DFT results

crystal  symmetry  theory  r2SCAN Sommerfeld coefficient [mJ/(mol K²)]
Na$_2$Rb$_2$Se  R$\bar{3}$m  r2SCAN with the coupling to phonons  5.41